crystal  symmetry  theory  result
Sc₆PdSb₂  P-62m  r2SCAN  CIELAB lightness 69; color coordinate a* 2; CIELAB b* 3; C* value in CIELAB color space 4
Ti₃Ni₂Au₃  P-62m  r2SCAN  real permittivity ε′ at 633 nm 4.7; imaginary relative permittivity (2nk) at 633 nm 27
SrAl₂Sn₂  I4/mmm  r2SCAN  mean imaginary dielectric constant ε₂ due to interband transitions at wavelengths of 800 to 2500 nm 16
BaPtZn  P6₃/mmc  r2SCAN  average QTAIM charge of Ba 1.27 e; average QTAIM charge of Pt -1.36 e; average QTAIM charge of Zn 0.08 e
CaIrInSn  Amm2  r2SCAN  single-crystal elastic constant C11 117 GPa; single-crystal elastic constant C12 82.9 GPa; single-crystal elastic constant C13 50.8 GPa; single-crystal elastic constant C22 148 GPa; single-crystal elastic constant C23 48.1 GPa; single-crystal elastic constant C33 115 GPa
RuW2Te4  P1  HSE06  calculated bandgap energy 0.55 eV
quadruple perovskite TmCu₃Fe₄O₁₂  -  r2SCAN+U  average QTAIM charge of Tm 2.25 e; average QTAIM charge of Cu 1.27 e; average QTAIM charge of Fe 1.93 e; average QTAIM charge of O -1.15 e
Mg₂AuSn  P4/mmm  r2SCAN  ε″ (interband, 3 eV) 6.9; ε″ (interband, 5 eV) 3.3
Li₄ReO₅  P-1  r2SCAN  average QTAIM charge of Li 0.90 e; average QTAIM charge of Re 2.78 e; average QTAIM charge of O -1.28 e
ZrNi₆Zn₅  P2/m  r2SCAN  Vzz(Zr) -1.24 ×10²¹ V/m²; EFG asymmetry parameter η at the Zr site 0.61; absolute value of the nuclear quadrupole coupling constant of zirconium 5.26 MHz; highest zero-field quadrupole resonance frequency of the Zr nuclei 1.48 MHz
La₂Sc₂Mg₁₅  R-3m  r2SCAN  enthalpy of formation -0.05 eV per atom
ZnCr2O7  P21  r2SCAN  linear pressure coefficient of Eg 14.3 meV/GPa; calculated hydrostatic deformation potential of the gap (dE_g/dlnV) -0.11 eV; calculated aV (lowest direct gap) 0.07 eV; bulk modulus under hydrostatic loading 7.5 GPa
NbPd₁₄In  P4/mmm  r2SCAN  bulk resistivity times mean free path along the axis where the product is largest 13.1 ×10⁻¹⁶ Ω m²
PbEu₂S₃  P-3m1  r2SCAN+rVV10  Eu spin moment magnitude (with SOC) 6.75 μ_B; net spin moment μS from a spin-orbit calculation 13.93 μB per formula unit
Mg₃Pd₂Hg₃  P-62m  r2SCAN  avg. Bader vol. (Mg) 6.1 Å³; avg. Bader vol. (Pd) 25.9 Å³; avg. Bader vol. (Hg) 26.6 Å³
CaMgIn  P4/nmm  r2SCAN  volume 27.9 A^3/atom